Calculated properties

* trigonal GaInPAs (P3m1, No. 156), Hg-for-In substitution (next to 3 As and 1 P), 1 in every 8 substituted: r²SCAN (remark: doubtful: it includes the strain energy of another functional's geometry) energy of substitution 1.35 eV
* WMo5 (C2/m), (100) surface, 15.4 Å film: r²SCAN average DOS within approximately ±0.2 eV of the Fermi level 0.596 states/eV per atom
* MnP-type PtGe (Pnma, No. 62), (001) slab, d_slab = 9.1 Å: LDA average DOS within approximately ±0.2 eV of the Fermi level 0.445 states/eV per atom
* orthorhombic FeB4 (Pnnm, No. 58), (010) slab, d_slab = 10.5 Å: r²SCAN E_vac − EF 5.86 eV
* tetragonal MgC2 (I4/mmm, No. 139), (001) slab, d_slab = 14.1 Å: HSE06@PBE ionisation energy 7.62 eV
* monoclinic Ga3P2As (Cm, No. 8), (010) slab, d_slab = 5.8 Å: PBEsol surface formation energy 0.83 J/m2
* orthorhombic PtGe2 (Pnnm, No. 58), (010) slab, d_slab = 6.2 Å: optB86b-vdW average DOS within approximately ±0.2 eV of the Fermi level 0.531 states/eV per atom
* trigonal MoZrN2 (P3m1, No. 156), Pb-for-Zr substitution, 1 in every 9 substituted: PBEsol energy of substitution 4.44 eV
* monoclinic Sn2ZrTiS8 (C2/m, No. 12): PBE (remark: doubtful: the gap is so narrow that the bands may be crossed or inverted) computed electronic band gap 0.07 eV
* InGaSeTe, Cd substituting for In in a sheet, 25% Cd: revTPSS computed widest band gap in the vicinity of the Fermi level 0.518 eV, computed energy separation between the highest filled and lowest empty states 0.000 eV
* monoclinic Ir6Ru (C2/m, No. 12): MACE-MPA-0 (machine-learned potential) enthalpy of formation -0.02 eV per atom
* rhombohedral In2SeS (R3m, No. 160), two-dimensional (2D) nanosheet, 1-layer: LDA (remark: doubtful) ionisation energy 6.31 eV